formula & space group & theory & total magnetic moment allowing for noncollinear order [μB per formula unit] \\
\hline
SrCuO2 & P6/mmm & r2SCAN+U, by a search for non-collinear orders & 0.00 \\